DFT results

r2SCAN predicts that In substituting for Cd in chalcopyrite CdGeP2 (space group I-42d) (12.5% In) has a unit-cell parameter a of 5.783 angstrom, a cell length c of 10.85 angstrom, a ⟨d⟩ from the doped site to its 4 NNs of 2.565 angstrom and a volume change per atom of 0.958 %.

PBE gives lutetium on the calcium site in CaF2 (space group I4/mmm) (doped at 1 in 8, biaxially strained by +1% in the (001) plane) a unit-cell parameter a of 3.939 angstrom.

PBE predicts that ordered Zr0.5Ti0.5Si (space group Pmn2_1) has a unit-cell parameter a of 3.729 angstrom, a b-axis length of 6.769 angstrom, a cell length c of 5.182 angstrom, a D_calc of 4.958 g/cc, a ⟨dNN⟩ of 2.546 angstrom and a shortest interatomic distance of 2.445 angstrom.

PBEsol predicts that a 2D slab of NbS2 has a unit-cell parameter a of 3.328 angstrom and a thickness d from the bottommost to the topmost atom of 3.080 angstrom.

rev-vdW-DF2 gives chromium on the tungsten site (next to 6 Se) in WSeTe (space group P-6m2) (substitution level 1/8) (remark: doubtful) a unit-cell parameter a of 3.409 angstrom, a cell length c of 13.55 angstrom, a ⟨d⟩ from the doped site to its 6 NNs of 2.499 angstrom and a volume change per atom of -0.845 %.

LDA predicts that TiTaW2Mo4 (space group R-3m) has a unit-cell parameter a of 4.423 angstrom and a cell length c of 21.66 angstrom.

PBEsol gives cubic Laves phase ZrFe2 a unit-cell parameter a of 6.935 angstrom. Experimentally, it has a = 7.07 Å (cubic).

PBE+D3(BJ) predicts that niobium on the titanium site in Hf2TiSe6 (space group P-3m1) (substitution level 1/4) has a unit-cell parameter a of 3.641 angstrom, a cell length c of 18.07 angstrom, a ⟨d⟩ from the doped site to its 6 NNs of 2.614 angstrom and a volume change per atom of 0.189 %.

PBEsol predicts that Sc2GaAlN4 (space group P3m1) has a unit-cell parameter a of 3.319 angstrom, a cell length c of 10.50 angstrom, a D_calc of 4.022 g/cc, a ⟨dNN⟩ of 1.975 angstrom and a shortest interatomic distance of 1.880 angstrom.

r2SCAN predicts that GaInO3 (space group R32) has a unit-cell parameter a of 5.279 angstrom and a cell length c of 13.94 angstrom.

PBE+D3(BJ) gives Sb2SSeTe (space group R3m) a unit-cell parameter a of 4.063 angstrom, a cell length c of 28.25 angstrom, a D_calc of 5.947 g/cc, a ⟨dNN⟩ of 2.824 angstrom and a mean spacing of neighbouring layers of 9.417 angstrom.

PBE gives Cr3Si-type Nb3Sb a unit-cell parameter a of 5.295 angstrom, a D_calc of 8.960 g/cc, a ⟨dNN⟩ of 2.726 angstrom and an average distance from Sb to its 12 nearest neighbors of 2.960 angstrom. When it is measured, a = 5.262 Å (A15) and the density is 9.126 g/cm³ (β-W).